* Ba2SrPd in Immm: SG4 density of states within about 0.2 eV of the Fermi level 0.637 states/eV per atom
* ZrAuCu2Ni2 in Imm2: SevenNet-0 (machine-learned potential) formation energy -0.4 eV per atom
* Al4GaP4As in Imm2, (100) face, film thickness 7.8 Å: SevenNet-0 (machine-learned potential) surface energy 0.8 J/m²
* Cd3ZnSe2Te2 in Amm2, neutral Zn interstitial, 32-atom cell: HISS computed widest gap near the Fermi level 0.965 eV, computed gap between filled and empty levels 0.965 eV
* Sc6Fe3Zn3BC2 in C2/m: GAM computed band gap 0.0 eV
* LuFe4Al8 in I4/mmm, neutral Al vacancy (12-fold site), 26-atom cell, from the pure elements: PBEsol formation energy 2.7 eV
* LaCu7O12 in Im-3, Zn substituting for Cu (6-fold site), 1 in 14: MACE-MPA-0 (machine-learned potential) substitution energy -1.1 eV
* GaKPo2 in I4/mcm, (101) face, film thickness 8.2 Å: HSE06 electron affinity 3.2 eV